rock salt hafnium(IV) carbide [Fm-3m, No. 225] (+1% biaxial strain in the (111) plane) was studied in PET-OMAD-S (machine-learned potential), where its average volume per atom equals 12.4 Å³ per atom.